Calculated properties

Within DFT (LDA), tetragonal perovskite lead titanate (biaxial ε∥ = +4.5%, (110) plane) is found to have an energy difference ΔE with respect to the unstrained lattice of 30.72 meV/atom and a mean in-plane stress σ∥ (positive = tensile) of 8.415 GPa. chalcopyrite silver indium telluride was studied in DFT-r2SCAN, where its Voigt–Reuss–Hill shear modulus equals 14.31 GPa, its Hill Young's modulus EH equals 38.73 GPa, its elastic modulus C11 equals 56.52 GPa, its elastic modulus C12 equals 38.91 GPa and its elastic modulus C13 equals 37.98 GPa. TeSe₂ (space group #5) was studied in MS-PBEl (remark: doubtful: it includes the strain energy of another functional's geometry), where its heat of formation equals 0.0 eV per atom. Within DFT-r2SCAN, Hf₂Ge (space group #140) (-3% (001) biaxial strain, out-of-plane dimension fixed) is found to have a D(E) averaged from about 0.2 eV below to about 0.2 eV above EF of 0.376 states/eV per atom, an energy difference ΔE with respect to the unstrained lattice of 40.18 meV/atom and a mean in-plane stress σ∥ (positive = tensile) of -11.89 GPa. K₂CsSbO₄ (space group #82) was studied in DFT-r2SCAN, where its effective mass of electrons equals 0.48 m0. Sc6Bi2PS3 (space group C2/m) was studied in DFT-HSE06, where its volume per atom equals 21 A^3/atom. Within DFT-PBEsol, MgZn₄Te₅ (space group #82) is found to have a Γ-point frequency of the computational cell's topmost phonon branch of 252.1 cm^-1 and a hole eff. mass (directional harmonic avg.) of 0.221 m0. Be₂Zn₂STe₃ (space group #6) was studied in DFT-PBEsol (remark: doubtful), where its average high-frequency dielectric constant equals 7.699 and its long-wavelength refractive index n∞ averaged over polarisation directions equals 2.775. Measurements on Cd0.4Zn0.6O (alloy, wurtzite, P63mc) find an optical gap of 2.95 eV (direct, electrodeposited polycrystalline film, optical transmission). Cd₂Zn₃O₅ (space group #8) (under uniaxial strain of -1.2% in the [100] direction) was studied in DFT-HSE06, where its theoretical band gap Eg equals 1.6 eV. WTiSi₃C₅ (space group #156) (uniaxially strained by -2.4% along [11-20], zero transverse strain) was studied in SCAN+rVV10 (remark: doubtful: the cells may differ in a second way, such as a distortion that only some of them made, so their differences needn't come from the stated change), where its D(E) averaged from about 0.2 eV below to about 0.2 eV above EF equals 0.223 states/eV per atom, its energy difference ΔE with respect to the unstrained lattice equals 5.325 meV/atom and its σ (uniaxial, tension positive) equals -9.064 GPa. Within DFT-r2SCAN, Sc₂SiTe (space group #166) (biaxial ε∥ = +2%, (10-10) plane) is found to have a min. optical phonon freq. at Γ (imag. as negative) of 120.9 cm^-1. Within DFT-r2SCAN, AlSb₃Nb₄O₁₆ (space group #1) is found to have a D_calc of 5.031 g/cm^3, a mean nearest-neighbour distance of 1.892 Å, a cell length a of 5.327 Å, a b-axis lattice constant of 7.553 Å and a mean distance between the aluminum site and the 5 closest atoms of 1.886 Å. Within DFT-r2SCAN, Zn₄SnGeO₈ (space group #12) is found to have an effective mass of electrons of 0.25 m0. KNaZn₂P₂ (space group #99) was studied in DFT (LDA), where its theoretical band gap Eg equals 0.6 eV. Mg₃HgO₄ (space group #187) was studied in DFT-HSE06, where its volume per atom equals 13 A^3/atom. Within DFT-r2SCAN, K₅AuI₃Br (space group #8) is found to have a volume per atom of 41 A^3/atom. V₂TiO₅ (space group #63) was studied in PET-OMat-S (machine-learned potential) (remark: without LO-TO splitting), where its highest optical phonon frequency at Γ equals 719 cm^-1. Within DFT-r2SCAN, Li₂PdSb (space group #216) is found to have a total EPC strength λ of 0.440 and an electron mean free path (EMFP) at 300 K of 8.823 nm. Within DFT-PBEsol, Mo₂IrCuAl₂ (space group #22) is found to have a volume per atom of 15 A^3/atom. Within HISS, Sc2AlGaN4 (space group C2/m) is found to have a theoretical band gap Eg of 2.9 eV. AlBN₂ (space group #115) was studied in DFT-HSE06, where its theoretical Eg (direct) equals 4.399 eV. Nb₂Ti₂CN₃ (space group #10) (with the lattice vectors of Nb₂Mo₂CN₃) was studied in AM05, where its D(E) averaged from about 0.2 eV below to about 0.2 eV above EF equals 0.491 states/eV per atom. Mg₂Hg₂SeTe₃ (space group #156) was studied in DFT-HSE06, where its effective mass of electrons equals 0.09 m0. Within DFT-PBEsol, Cs₂CoClF₅ (space group #107) is found to have a largest local spin magnetic moment μ_spin of 0.772 μB. Within TASK, In2AlAsSb2 (space group I-4m2) (+1.5% biaxial strain in the (001) plane) is found to have a theoretical Eg (direct) of 0.919 eV. Within MVS, Cd₂Hg₂SeTe₃ (space group #156) is found to have a hole eff. mass (directional harmonic avg.) of 0.290 m0. Sr₂IrCd (space group #8) (+2.25% (001) biaxial strain, out-of-plane dimension fixed) was studied in DFT-HSE06, where its theoretical band gap Eg equals 0.0 eV. Within DFT-r2SCAN, Na2LiInBr2Cl4 (space group P1) (-0.8% uniaxial strain along [100]) is found to have a maximum first-shell Br–neighbour separation r_max of 3.074 Å and a mean lateral strain ε_lat of 0.234 %. ScAg (space group #63) was studied in DFT-r2SCAN (remark: without LO-TO splitting), where its highest optical phonon frequency at Γ equals 202 cm^-1. Ca₅STe₄ (space group #119) was studied in DFT-r2SCAN (remark: doubtful), where its hole eff. mass (directional harmonic avg.) equals 1.970 m0. BaSrCa₂Sb₂O (space group #107) was studied in MACE-MPA-0 (machine-learned potential), where its volume per atom equals 30 A^3/atom. MoVS₂Se₂ (space group #156) (pressure: 1 GPa) was studied in PBEsol+SOC, where its D(E) averaged from about 0.2 eV below to about 0.2 eV above EF equals 0.328 states/eV per atom, its largest local spin magnetic moment μ_spin equals 0.696 μB and its largest single-atom μ_orb (magnitude) equals 0.001 μB.